First-principles data

rev-vdW-DF2 predicts that CH₃O adsorbed on F-precovered Ir(111) with 13.6 F atoms per nm² (1.03 nm² cell) has a shortest bond from adsorbate O to surface Ir of 1.89 Å, a longest C-H bond length within the adsorbate of 1.11 Å and a C-O bond length within the adsorbate of 1.41 Å.